{"formula": "W(CH3C(CH2)(CH3)N)((CH3)3CN) adsorbed on W(110)", "xc": "rev-vdW-DF2", "remark": "a ligand is bound by another atom than usual", "W-N bond length within the adsorbate [Å]": 2.05, "longest C-N bond length within the adsorbate [Å]": 1.51, "W-C bond length within the adsorbate [Å]": 2.49, "longest W-H bond length within the adsorbate [Å]": 2.13}